With r²SCAN, we obtain for PdPtAgAl (P4mm) a unscreened plasma energy of free electrons of 6.97 eV, a least unscreened plasma energy over polarisations of 6.55 eV, a plasmonic quality −ε1/ε2 at 633 nm of 0.78, a sunlight absorbed by an opaque piece of 32 %, a daylight through a 10 nm film of 35 % and a width of hyperbolic range of 0.00 eV. With r2SCAN+rVV10, we obtain for Pr3OsI3 (P21/m) a volume of 35.5 Å³ per atom.